Computed values

r2SCAN+rVV10 run on hydroxylated m-ZrO₂(1̄11) with 4.5 bridging OH/nm², reaction MoO2Cl2 → MoO2Cl* + Cl*, supercell area of 1.33 nm² (remark: other bonds change too) finished: d_Mo-O (new bond, product state) = 1.75 Å, d_Cl-Zr (new bond, product state) = 2.59 Å
r2SCAN+rVV10 run on amorphous MoO₃ with 4.1 OH/nm² (model of the native oxide on Mo), reaction MoCp2H2 → MoH(C5H5)2* + H* (MoCp2H2 = bis(cyclopentadienyl)dihydridomolybdenum), supercell area of 1.46 nm² (remark: one patch of a glass that a learned potential made) finished: d_Mo-O (new bond, product state) = 2.03 Å, d_H-Mo (new bond, product state) = 1.70 Å
r2SCAN+rVV10 run on dried a-SiO₂ with strained, exposed Si sites and 1.4 free OH/nm², reaction Mo(CO)6 → Mo(CO)5* + CO, supercell area of 1.45 nm² (remark: one patch of a glass that a learned potential made; the slab has a lower form) finished: d_Mo-O (new bond, product state) = 2.41 Å
r2SCAN+rVV10 run on amorphous Ta2O5 with 4.7 OH per nm², reaction O-H* + MoCl5 → O-MoCl4* + HCl, 1.27 nm² cell (remark: one patch of a glass that a learned potential made; other bonds change too; the slab has a lower form) finished: d_Mo-O (new bond, product state) = 1.71 Å
r2SCAN+rVV10 run on Ge(100)-2×1 covered by OH and H (one each per dimer), same-side OH arrangement along the dimer row, reaction O-H* + MoO2Cl2 → O-MoO2Cl* + HCl (first ligand exchange), surface supercell of 1.28 nm² finished: r(Mo-O), bond formed, in the product geometry = 1.85 Å
r2SCAN+rVV10 run on a-TiO₂ (4.1 OH/nm²), reaction O-H* + MoF6 → O-MoF5* + HF (with that O pulled off the surface in the product's settled form), supercell area of 1.46 nm² (remark: one patch of a glass that a learned potential made) finished: d_Mo-O (new bond, product state) = 1.74 Å
r2SCAN+rVV10 run on a-HfO₂ (6.7 OH/nm²), reaction Mo(C6H6)2 → Mo(C6H6)* + C6H6, supercell area of 1.19 nm² (remark: one patch of a glass that a learned potential made) finished: d_Mo-O (new bond, product state) = 2.17 Å
r2SCAN+rVV10 run on amorphous WO3 with 4.1 OH per nm² (a model of tungsten's native oxide), reaction O-H* + MoO2(acac)2 → O-MoO2(acac)* + Hacac (MoO2(acac)2 = bis(acetylacetonato)dioxomolybdenum), 1.46 nm² cell (remark: one patch of a glass that a learned potential made) finished: d_Mo-O (new bond, product state) = 1.97 Å
r2SCAN+rVV10 run on wurtzite CoO(0001) with 5.7 bridging OH per nm² (a model of cobalt's native oxide), reaction Mo(CO)6 → Mo(CO)5* + CO, 1.40 nm² cell finished: d_Mo-O (new bond, product state) = 2.31 Å